{"formula": "AlIrRuZr", "sg": "F4̄3m", "case": "(110) slab, t_film = 4.4 Å", "xc": "r²SCAN", "mean distance to the nearest neighbour [Å]": 2.605, "distance between the film's outermost nuclei [Å]": 2.460, "shortest distance between two atoms [Å]": 2.597}
{"formula": "AgAl4", "sg": "I4/mmm", "case": "(101) surface, 11.4 Å film", "xc": "r²SCAN", "mean distance to the nearest neighbour [Å]": 2.758, "distance between the film's outermost nuclei [Å]": 10.65, "shortest distance between two atoms [Å]": 2.724}
{"formula": "Zr3GaN", "sg": "Cmcm", "case": "(110) surface, 9.7 Å film", "xc": "r²SCAN", "mean distance to the nearest neighbour [Å]": 2.315, "distance between the film's outermost nuclei [Å]": 8.508, "shortest distance between two atoms [Å]": 2.071}
{"formula": "L12 Ru₃Nb", "case": "(311) slab, t_film = 4.6 Å", "xc": "r²SCAN", "mean distance to the nearest neighbour [Å]": 2.545, "distance between the film's outermost nuclei [Å]": 3.122, "shortest distance between two atoms [Å]": 2.518}
{"formula": "SnCdO₃", "sg": "R3c", "case": "(112̄0) slab, t_film = 8.3 Å", "xc": "HSE06", "mean distance to the nearest neighbour [Å]": 2.045, "distance between the film's outermost nuclei [Å]": 7.391, "shortest distance between two atoms [Å]": 1.956}
{"formula": "CoO", "sg": "P6₃mc", "case": "(101̄0) slab, t_film = 7.0 Å", "xc": "PBEsol", "remark": "not the ground state", "mean distance to the nearest neighbour [Å]": 1.859, "distance between the film's outermost nuclei [Å]": 6.215, "shortest distance between two atoms [Å]": 1.839}
{"formula": "CuLaMg", "sg": "P6̄2m", "case": "(101̄0) slab, t_film = 19.8 Å", "xc": "r²SCAN", "mean distance to the nearest neighbour [Å]": 2.884, "distance between the film's outermost nuclei [Å]": 18.91, "shortest distance between two atoms [Å]": 2.686}
{"formula": "V4In2CN", "sg": "P-3m1", "case": "(10-10) surface, 5.2 Å film", "xc": "PBEsol", "mean distance to the nearest neighbour [Å]": 2.172, "distance between the film's outermost nuclei [Å]": 4.857, "shortest distance between two atoms [Å]": 1.909}
{"formula": "CeCs₂Cl₆", "sg": "Fm3̄m", "case": "(111) slab, t_film = 12.2 Å", "xc": "HSE06", "mean distance to the nearest neighbour [Å]": 2.854, "distance between the film's outermost nuclei [Å]": 9.224, "shortest distance between two atoms [Å]": 2.595}
{"formula": "FeMnSc₂CGe₂", "sg": "Cm", "case": "(010) slab, t_film = 5.5 Å", "xc": "PBEsol", "mean distance to the nearest neighbour [Å]": 2.077, "distance between the film's outermost nuclei [Å]": 3.965, "shortest distance between two atoms [Å]": 1.741}
{"formula": "ordered CdSe₀.₂Te₀.₈", "sg": "I4̄m2", "case": "(100) slab, t_film = 9.1 Å", "xc": "r²SCAN", "mean distance to the nearest neighbour [Å]": 2.742, "distance between the film's outermost nuclei [Å]": 7.558, "shortest distance between two atoms [Å]": 2.611}
{"formula": "TaPtNiCu", "sg": "I-4m2", "case": "(100) surface, 5.7 Å film", "xc": "r²SCAN", "mean distance to the nearest neighbour [Å]": 2.582, "distance between the film's outermost nuclei [Å]": 3.858, "shortest distance between two atoms [Å]": 2.482}